DFT results

With transition-state theory on rev-vdW-DF2//r2SCAN+rVV10, we obtain for the reaction O-H* + MoO2Cl2 → O-MoO2Cl* + HCl at a full inhibitor layer of dichlorodimethylsilane (bound by SiMe2Cl2 + H* → SiC2H6Cl* + HCl; 2.8 per nm²) on amorphous SiO₂ surface bearing 4.1 OH groups per nm² (1.45 nm² cell, gas at 10 Pa) (remark: not checked against measurements; one patch of a glass that a learned potential made; the slab has a lower form; with estimated vibrations) a lg(r_net / s⁻¹) per site, competing pathways excluded, T = 250 °C of -6.0, a lg(r_net / s⁻¹) per site, competing pathways excluded, T = 400 °C of -4.9 and a lg(r_net / s⁻¹) per site, competing pathways excluded, T = 550 °C of -4.1.
With transition-state theory on optB88-vdW//r2SCAN+rVV10, we obtain for the reaction Hthd → C11H19O2* + H* (by C-H scission, with the H going to the surface's N; Hthd = 2,2,6,6-tetramethyl-3,5-heptanedione (enol)) on clean (100)-oriented TiN surface (1.78 nm² cell, gas at 10 Pa) (remark: r2SCAN+rVV10 missed its lab check on sticking probabilities; the product can fall back, so it assumes a further step that takes 1 s; with estimated vibrations) a lg(r_net / s⁻¹) per site, competing pathways excluded, T = 150 °C of -22.6, a lg(r_net / s⁻¹) per site, competing pathways excluded, T = 250 °C of -18.0, a lg(r_net / s⁻¹) per site, competing pathways excluded, T = 350 °C of -14.9 and a lg(r_net / s⁻¹) per site, competing pathways excluded, T = 450 °C of -13.4.
With transition-state theory on ωB97M-V//r2SCAN+rVV10, we obtain for the reaction [C3H4F3S]* + MoO2Cl2 → Cl* + [C3H4F3S]MoO2Cl at a full inhibitor layer of CF3C2H4SH (bound by CF3C2H4SH + OH* → C3H4SF3* + H2O; 2.7 per nm²) on amorphous Al₂O₃ surface bearing 7.2 OH groups per nm² (1.11 nm² cell, gas at 10 Pa) (remark: not checked against measurements; no saddle was found; one patch of a glass that a learned potential made; the products lie above the transition state; the slab has a lower form; with estimated vibrations) a lg(r_net / s⁻¹) per site, competing pathways excluded, T = 250 °C of 4.2, a lg(r_net / s⁻¹) per site, competing pathways excluded, T = 400 °C of 4.1 and a lg(r_net / s⁻¹) per site, competing pathways excluded, T = 550 °C of 4.1.
With transition-state theory on r2SCAN+rVV10, we obtain for the reaction [C4H10O3P]* + MoO2Cl2 → Cl* + [C4H10O3P]MoO2Cl* at a full inhibitor layer of butylphosphonic acid (bound by BuPO3H2 → PC4H10O3* + ½ H2; 5.4 per nm²) on clean Cu(111) (1.48 nm² cell, gas at 10 Pa) (remark: not checked against measurements; a chelated product may be lower; a higher saddle may lie on the way; from a constrained structure, not a true saddle; the product can fall back, so it assumes a further step that takes 1 s; the top may be a constrained point on the way into the layer; with estimated vibrations) a lg(r_net / s⁻¹) per site, competing pathways excluded, T = 250 °C of -10.2, a lg(r_net / s⁻¹) per site, competing pathways excluded, T = 400 °C of -10.8 and a lg(r_net / s⁻¹) per site, competing pathways excluded, T = 550 °C of -11.2.
With transition-state theory on r2SCAN+rVV10, we obtain for the reaction Mo(cht)(CO)3 → C10H7MoO3* + H* (by C-H scission; Mo(cht)(CO)3 = tricarbonyl(cycloheptatriene)molybdenum) at a full inhibitor layer of (dimethylamino)trimethylsilane (bound by SiMe3(NMe2) → SiC5H14N* + ½ H2; 2.0 per nm²) on clean W(110) (1.48 nm² cell, gas at 10 Pa) (remark: not checked against measurements; assumes that the H is carried off; the inhibitors move aside, over an unknown barrier; with estimated vibrations) a lg(r_net / s⁻¹) per site, competing pathways excluded, T = 150 °C of -10.7, a lg(r_net / s⁻¹) per site, competing pathways excluded, T = 250 °C of -9.6 and a lg(r_net / s⁻¹) per site, competing pathways excluded, T = 350 °C of -8.7.
Calculations on the reaction N-H* + HfCp(NMe2)3 → N-Hf(C5H5)(NMe2)2* + HNMe2 (HfCp(NMe2)3 = (cyclopentadienyl)tris(dimethylamido)hafnium) at a full inhibitor layer of benzotriazole (bound by benzotriazole + NH2* → C6H4N3* + NH3; 3.4 per nm²), less one molecule per cell, on amorphous Si₃N₄ with surface densities of 4.3 NH₂ and 4.3 NH per nm² (1.16 nm² cell, gas at 10 Pa) with transition-state theory on rev-vdW-DF2//r2SCAN+rVV10 (remark: not checked against measurements; its edge-sharing tetrahedra may be unusually reactive; one patch of a glass that a learned potential made; the slab has a lower form; with estimated vibrations) yield a lg(r_net / s⁻¹) per site, competing pathways excluded, T = 150 °C of -18.8, a lg(r_net / s⁻¹) per site, competing pathways excluded, T = 250 °C of -16.4 and a lg(r_net / s⁻¹) per site, competing pathways excluded, T = 350 °C of -14.8.
Calculations on the reaction MoCp2H2 → C10H11Mo* + H* (by C-H scission; MoCp2H2 = bis(cyclopentadienyl)dihydridomolybdenum) at a full inhibitor layer of aniline (bound by aniline → C6H6N* + ½ H2; 2.6 per nm²) on clean Mo(110) (1.54 nm² cell, gas at 10 Pa) with transition-state theory on rev-vdW-DF2//r2SCAN+rVV10 (remark: not checked against measurements; an upper limit; from a constrained structure, not a true saddle; the final products' energy is unknown; the true top may be higher; with estimated vibrations) yield a lg(r_net / s⁻¹) per site, competing pathways excluded, T = 150 °C of -18.6, a lg(r_net / s⁻¹) per site, competing pathways excluded, T = 250 °C of -15.3 and a lg(r_net / s⁻¹) per site, competing pathways excluded, T = 350 °C of -13.0.
With transition-state theory on ωB97M-V//r2SCAN+rVV10, we obtain for the reaction O-H* + HfCp2Cl2 → O-Hf(C5H5)2Cl* + HCl (HfCp2Cl2 = dichlorobis(cyclopentadienyl)hafnium) at a full inhibitor layer of acetylacetone (enol) (bound by Hacac + OH* → C5H7O2* + H2O; 3.3 per nm²) on amorphous HfO₂ surface bearing 6.7 OH groups per nm² (1.19 nm² cell, gas at 10 Pa) (remark: not checked against measurements; from a constrained structure, not a true saddle; one patch of a glass that a learned potential made; the final products' energy is unknown; with estimated vibrations) a lg(r_net / s⁻¹) per site, competing pathways excluded, T = 150 °C of -33.2, a lg(r_net / s⁻¹) per site, competing pathways excluded, T = 250 °C of -26.9 and a lg(r_net / s⁻¹) per site, competing pathways excluded, T = 350 °C of -22.7.
Calculations on the reaction HfCp(NMe2)3 → Hf(C5H5)(NMe2)2* + NMe2* (HfCp(NMe2)3 = (cyclopentadienyl)tris(dimethylamido)hafnium) at a full inhibitor layer of hexanethiol (bound by HexSH → C6H13S* + ½ H2; 5.7 per nm²) on clean Ru(0001) (1.57 nm² cell, gas at 10 Pa) with transition-state theory on rev-vdW-DF2//r2SCAN+rVV10 (remark: not checked against measurements; a structure isn't fully relaxed; a surface atom is drawn up, over an unknown barrier; from a constrained structure, not a true saddle; the final products' energy is unknown; the inhibitors move aside, over an unknown barrier; with estimated vibrations) yield a lg(r_net / s⁻¹) per site, competing pathways excluded, T = 150 °C of -86.4, a lg(r_net / s⁻¹) per site, competing pathways excluded, T = 250 °C of -71.2 and a lg(r_net / s⁻¹) per site, competing pathways excluded, T = 350 °C of -60.9.
Calculations on the reaction SiMe3(NMe2) → SiMe3* + NMe2* (SiMe3(NMe2) = (dimethylamino)trimethylsilane) on bare tetragonal W2N(001), of the β-Mo2N type (1.46 nm² cell, gas at 10 Pa) with transition-state theory on r2SCAN+rVV10 (remark: this method missed its lab check on sticking probabilities; a lower path may exist; a structure isn't fully relaxed; the product can fall back, so it assumes a further step that takes 1 s; the slab has a lower form; with estimated vibrations) yield a lg(r_net / s⁻¹) per site, competing pathways excluded, T = 150 °C of 2.1, a lg(r_net / s⁻¹) per site, competing pathways excluded, T = 250 °C of 1.4, a lg(r_net / s⁻¹) per site, competing pathways excluded, T = 350 °C of -0.9 and a lg(r_net / s⁻¹) per site, competing pathways excluded, T = 450 °C of -3.1.